Computed values

[GW (G0W0 from HSE06)] Ge1 Li2 S4 Zn1 in C2, monoclinic: calculated band gap = 4.83 eV [experiment: Ge1 Li2 S4 Zn1 (α, orthorhombic): band gap = 4.07 eV]
[HSE06] Ga2Mg5Bi in I4/mmm: density of states within about 0.2 eV of the Fermi level = 0.391 states/eV per atom
[HSE06+D3(BJ)] C₂H₄O₂SSe in Pc, monoclinic, at 3 GPa (remark: without LO-TO splitting): highest zone-center phonon = 3253 cm-1
[SevenNet-l3i5 (machine-learned potential)] Cr5 Nb1 in Cmmm, orthorhombic (remark: without LO-TO splitting): highest zone-center phonon = 283 cm-1